ZnGa2SiSb4 (I-42m), pair: Ga Zn / a learned potential, in random cells that it relaxed and DFT didn't / MLIP ordering energy (MLIP-relaxed cells, no DFT relaxation) 14 meV atom⁻¹
RbAg3Au2 (P6/mmm), pair: Ag Au / a learned potential, in random cells that it relaxed and DFT didn't / MLIP ordering energy (MLIP-relaxed cells, no DFT relaxation) 1 meV atom⁻¹
Ga<sub>2</sub>InNi<sub>3</sub> (No. 191), pair: Ga In / a learned potential, in random cells that it relaxed and DFT didn't / MLIP ordering energy (MLIP-relaxed cells, no DFT relaxation) 24 meV atom⁻¹
Nb<sub>3</sub>Ta<sub>10</sub>TiC<sub>7</sub> (No. 143), pair: Nb Ta / a learned potential, in random cells that it relaxed and DFT didn't / MLIP ordering energy (MLIP-relaxed cells, no DFT relaxation) 1 meV atom⁻¹